ordered Mg0.25Hg0.75O (No. 139) by TASK => average DOS within approximately ±0.2 eV of the Fermi level 0.073 states/eV per atom
L12 MnPt3 (Pm-3m), -1% biaxial strain in the (111) plane by PBEsol+SOC => average DOS within approximately ±0.2 eV of the Fermi level 0.855 states/eV per atom, largest single-site spin moment (m_max) 3.680 μB, largest absolute orbital contribution to an atom's magnetic moment 0.019 μB; vs experiment: unstrained MnPt3 (Pm-3m): ordered moment = 3.6 μB (for Mn)